amorphous Ta2O5 with 4.7 OH per nm², tricarbonyl(trimethylenemethane)ruthenium adsorbed on a full inhibitor layer of butylphosphonic acid (bound by BuPO3H2 + OH* → PC4H10O3* + H2O; 4.7 per nm²), less one molecule per cell,, 1.27 nm² cell, gas at 10 Pa
functional: transition-state theory on optB88-vdW//r2SCAN+rVV10
remark: not checked against measurements; one patch of a glass that a learned potential made; the reference layer relaxed to a lower form; the slab has a lower form; with estimated vibrations
log10(θ) at adsorption-desorption equilibrium for the intact molecule, 250 °C, reactions ignored: -5.9

hydroxylated hexagonal La2O3(0001), with 10.0 OH per nm², reaction O-H* + RuO4 → O-RuO3(OH)*, 1.20 nm² cell, gas at 10 Pa
functional: transition-state theory on optB88-vdW//r2SCAN+rVV10
remark: r2SCAN+rVV10 missed its lab check on sticking probabilities; an electron probably moves on adsorption; its electronic state is in doubt; the slab has a lower form; the surface has many forms, and lower ones may exist; with estimated vibrations
log10 of the rate constant from the adsorbed state in s⁻¹ at 250 °C: 7.5

amorphous SiO2 at 4.1 OH per nm² with surface O-WCl4* formed via O-H* + WCl5 → O-WCl4* + HCl, reaction WCl4* + H2 → WHCl3* + HCl, supercell area of 1.45 nm²
functional: HSE06-D3(BJ)//r2SCAN+rVV10
remark: not checked against measurements; one patch of a glass that a learned potential made; the precursor's own reaction is doubtful; the saddle may be that of another motion; the slab has a lower form
activation energy E_a referenced to the adsorbed state: 0.99 eV
E_TS relative to the separated reactants: 0.90 eV

O-precovered W(110) (θ = 0.5 ML, threefold hollows, 2×1 structure), MoO2Cl2 adsorbed on a full inhibitor layer of aniline (bound by aniline → C6H6N* + ½ H2; 3.5 per nm²), less one molecule per cell,, supercell area of 1.70 nm²
functional: transition-state theory on r2SCAN+rVV10
remark: not checked against measurements; with estimated vibrations
Arrhenius desorption activation energy of the intact molecule at 400 °C: 2.63 eV
log10(A_des / s⁻¹) for molecular desorption at 400 °C: 18.3
250 °C rate constant for desorption as the intact molecule, as log10(k/s⁻¹): -7.1
400 °C rate constant for desorption as the intact molecule, as log10(k/s⁻¹): -1.4
550 °C rate constant for desorption as the intact molecule, as log10(k/s⁻¹): 2.2

bare TiN(100) surface, reaction RuCpEt(CO)2 → Ru(C5H5)(CO)2* + Et* (RuCpEt(CO)2 = dicarbonyl(cyclopentadienyl)(ethyl)ruthenium) at a full inhibitor layer of bis(dimethylamino)dimethylsilane (bound by SiMe2(NMe2)2 → SiC4H12N* + C2H6N*; 1.1 per nm²), less one molecule per cell,, cell footprint 1.78 nm², gas pressure set to 10 Pa
functional: transition-state theory on r2SCAN+rVV10
remark: not checked against measurements; its electronic state is in doubt; the product can fall back, so it assumes a further step that takes 1 s; with estimated vibrations
log10(r_net / s⁻¹) per site at 150 °C, competing reactions neglected: 3.6
log10(r_net / s⁻¹) per site at 250 °C, competing reactions neglected: 2.9
log10(r_net / s⁻¹) per site at 350 °C, competing reactions neglected: 1.3

bare Ru(0001), reaction Cu(hfac)2 → C10HCuF12O4* + H* (by C-H scission; Cu(hfac)2 = bis(hexafluoroacetylacetonato)copper) at a full inhibitor layer of (dimethylamino)trimethylsilane (bound by SiMe3(NMe2) → SiC5H14N* + ½ H2; 1.9 per nm²), 1.57 nm² cell
functional: r2SCAN+rVV10
remark: an unconfirmed saddle; the inhibitors move aside, over an unknown barrier
QTAIM charge of the reacting Ru atom at the transition state: 0.09 e
QTAIM charge of the reacting C atom at the transition state: -0.28 e
QTAIM charge of the reacting H atom at the transition state: -0.06 e

amorphous HfO2 with 6.7 OH per nm², reaction O-H* + Hf(NMe2)4 → O-Hf(NMe2)3* + HNMe2 (Hf(NMe2)4 = tetrakis(dimethylamido)hafnium) at a full inhibitor layer of (3-aminopropyl)triethoxysilane (bound by APTES + H* → SiC7H18NO2* + C2H6O; 1.7 per nm²), 1.19 nm² cell
functional: optB88-vdW//r2SCAN+rVV10
remark: not checked against measurements; from a constrained structure, not a true saddle; one patch of a glass that a learned potential made; the true top may be higher
E_TS relative to the separated reactants: 0.33 eV
activation energy E_a referenced to the adsorbed state: 1.52 eV

a-Al2O3 with a surface OH coverage of 7.2 per nm², reaction Ru(acac)2(CO)2 → Ru(acac)2(CO)* + CO (Ru(acac)2(CO)2 = bis(acetylacetonato)dicarbonylruthenium), cell footprint 2.22 nm², gas pressure set to 10 Pa
functional: transition-state theory on r2SCAN+rVV10
remark: this method missed its lab check on sticking probabilities; a higher saddle may lie on the way; an unconfirmed saddle; an upper limit; one patch of a glass that a learned potential made; the slab has a lower form; with estimated vibrations
log10(r_net / s⁻¹) per site at 150 °C, competing reactions neglected: -11.4
log10(r_net / s⁻¹) per site at 250 °C, competing reactions neglected: -9.7
log10(r_net / s⁻¹) per site at 350 °C, competing reactions neglected: -8.7
log10(r_net / s⁻¹) per site at 450 °C, competing reactions neglected: -7.9

clean copper (111) surface, reaction Ru(chd)(CO)3 → Ru(CO)3* + chd* (Ru(chd)(CO)3 = tricarbonyl(1,3-cyclohexadiene)ruthenium) at a full inhibitor layer of pyridine (bound by pyridine → C5H4N* + ½ H2; 4.7 per nm²), cell footprint 1.48 nm², gas pressure set to 10 Pa
functional: transition-state theory on rev-vdW-DF2//r2SCAN+rVV10
remark: not checked against measurements; a surface atom is drawn up, over an unknown barrier; from a constrained structure, not a true saddle; the final products' energy is unknown; with estimated vibrations
log10(r_net / s⁻¹) per site at 150 °C, competing reactions neglected: -37.2
log10(r_net / s⁻¹) per site at 250 °C, competing reactions neglected: -30.1
log10(r_net / s⁻¹) per site at 350 °C, competing reactions neglected: -25.3

amorphous Si3N4 with 4.3 NH2 and 4.3 NH per 100 Å² of surface, reaction C8H18O3P* + H2O → OctPO3H2 + OH* at a full inhibitor layer of octylphosphonic acid (bound by OctPO3H2 + NH2* → PC8H18O3* + NH3; 4.3 per nm²), cell footprint 1.16 nm², gas pressure set to 10 Pa
functional: transition-state theory on HSE06-D3(BJ)//r2SCAN+rVV10
remark: r2SCAN+rVV10 missed its lab check on layers' densities and losses; its edge-sharing tetrahedra may be unusually reactive; one patch of a glass that a learned potential made; the slab has a lower form
log10(r_net / s⁻¹) per site at 150 °C, competing reactions neglected: -14.2
log10(r_net / s⁻¹) per site at 250 °C, competing reactions neglected: -9.7
log10(r_net / s⁻¹) per site at 350 °C, competing reactions neglected: -7.7
log10(r_net / s⁻¹) per site at 450 °C, competing reactions neglected: -6.4

bare Mo(110), Mo(CO)6 adsorbed on a full inhibitor layer of hexafluoroacetylacetone (enol) (bound by Hhfac → C5HO2F6* + ½ H2; 2.6 per nm²), less one molecule per cell,, 1.54 nm² cell, gas at 10 Pa
functional: transition-state theory on rev-vdW-DF2//r2SCAN+rVV10
remark: not checked against measurements; with estimated vibrations
log10(θ) at adsorption-desorption equilibrium for the intact molecule, 250 °C, reactions ignored: -8.2